First-principles data

Formula  Space group  System  measured  Theory  Magnetic moment [μB/atom]
Ag$_{2}$CdS$_{4}$V  I-4  -  -  PBEsol+SOC  0.12
F$_{6}$FeLi  R-3  at the lattice parameters of LiOsF$_{6}$  -  rVV10+U  0.38
Ni$_{3}$W  R-3m  -  -  HSE12s  1.24
CrRh3  Pm-3m  -  -  WC  0.33
CrCo2Al  Fm-3m  +1% biaxial strain in the (001) plane  unstrained CrCo2Al (Fm-3m): saturation moment per atom 0.388 μB  HSE  0.75
Au$_{4}$Mn  I4/m  at the lattice parameters of TiAu$_{4}$  unstrained Au4Mn (I4/m): saturation moment per atom 0.83 μB (macroscopic magnetization)  WC  0.83
CuAl2-type FeGe$_{2}$  -  external pressure of 3 GPa  -  r²SCAN  0.51
FeMgPt$_{2}$  P4/mmm  biaxial ε$_{∥}$ = +1%, (001) plane  -  r2SCAN+SOC  0.95
MnFe2Al3  P4/mmm  at 8 GPa  -  PBEsol+SOC  0.51
H$_{6}$MnNa$_{3}$  R-3  biaxial ε$_{∥}$ = -1.2%, (11-20) plane  -  HSEsol  0.20
Y4TiAl5  P4/mmm  -  -  r2SCAN+rVV10  0.10
MoCo2Au2  P-3m1  -  -  HSE  0.82